Calculated properties

crystal  case  functional  result
4H-CSi  Sc at the Si position, 4H polytype, quasi-cubic silicon site, 0 charge state, spin-1/2, approximately Cs symmetry  PBEsol on HSE06 geometries  net spin on all the C atoms 0.84 electrons; net spin on all the Sc atoms 0.10 electrons; net spin on all the Si atoms 0.06 electrons
diamond (C)  substitutional Cr impurity, q = -1, S = 1/2, near-D2d symmetry  HSE06  net spin on all the C atoms 0.05 electrons; net spin on all the Cr atoms 0.95 electrons